With r²SCAN+rVV10, we obtain for Ag1 Cl6 Cs2 Hg1 (I4/mmm) a principal component of the electric field gradient at the silver site of -1.16 ×10²¹ V/m².
With r²SCAN+rVV10, we obtain for BaLa2P (R3m) a principal component of the electric field gradient at the barium site of -2.79 ×10²¹ V/m², a η of the EFG at Ba of 0.00, a magnitude of CQ(Ba) of 15.9 MHz, a highest-frequency Ba NQR line of 7.97 MHz, a principal component of the electric field gradient at the phosphorus site of 0.62 ×10²¹ V/m² and a η of the EFG at P of 0.00.
Calculations on Ag3 La4 Pt1 (P4/mmm) with DFT (r2SCAN) yield a principal component of the electric field gradient at the platinum site of -2.57 ×10²¹ V/m² and a η of the EFG at Pt of 0.00.
Calculations on Hf2 Hg1 (I4/mmm) with DFT (r2SCAN) yield a principal component of the electric field gradient at the hafnium site of 9.79 ×10²¹ V/m², a magnitude of CQ(Hf) of 798 MHz, a highest-frequency Hf NQR line of 171 MHz, a principal component of the electric field gradient at the mercury site of -11.9 ×10²¹ V/m² and a η of the EFG at Hg of 0.00.
Calculations on B4 Os4 Pr1 (P42/n) with DFT (r2SCAN) yield a principal component of the electric field gradient at the osmium site of 17.6 ×10²¹ V/m², a η of the EFG at Os of 0.71, a magnitude of CQ(Os) of 365 MHz, a highest-frequency Os NQR line of 197 MHz and a η of the EFG at B of 0.46.
Calculations on Ir1 Mg1 Pt1 Zr1 (I-4m2) with DFT (r2SCAN) yield a principal component of the electric field gradient at the platinum site of 7.10 ×10²¹ V/m² and a η of the EFG at Pt of 0.00.
With DFT (r2SCAN), we obtain for Ge3 Ho3 Ir2 (Cmcm) a principal component of the electric field gradient at the iridium site of 27.0 ×10²¹ V/m², a η of the EFG at Ir of 0.06, a magnitude of CQ(Ir) of 533 MHz and a highest-frequency Ir NQR line of 267 MHz.
With DFT (r2SCAN), we obtain for Au1 Ti6 Zn5 (Cmmm) a principal component of the electric field gradient at the gold site of -18.8 ×10²¹ V/m², a η of the EFG at Au of 0.25, a magnitude of CQ(Au) of 249 MHz and a highest-frequency Au NQR line of 126 MHz.
With DFT (r2SCAN), we obtain for Y2Zn (I4/mmm) a principal component of the electric field gradient at the yttrium site of -0.78 ×10²¹ V/m², a η of the EFG at Y of 0.16, a principal component of the electric field gradient at the zinc site of 0.60 ×10²¹ V/m², a η of the EFG at Zn of 0.62, a magnitude of CQ(Zn) of 1.78 MHz and a highest-frequency Zn NQR line of 0.501 MHz.
Calculations on Ge4 Ir1 La2 Rh3 (P-4m2) with DFT (r2SCAN) yield a principal component of the electric field gradient at the iridium site of -6.71 ×10²¹ V/m² and a η of the EFG at Ir of 0.00.
Calculations on NaAg2IrBr8 (P-1) with r²SCAN+rVV10 yield a principal component of the electric field gradient at the iridium site of -10.4 ×10²¹ V/m², a η of the EFG at Ir of 0.31, a magnitude of CQ(Ir) of 205 MHz and a highest-frequency Ir NQR line of 104 MHz.
Calculations on Bi2 Pd1 Pt1 (P-3m1) with DFT (r2SCAN) yield a principal component of the electric field gradient at the platinum site of -9.06 ×10²¹ V/m² and a η of the EFG at Pt of 0.00.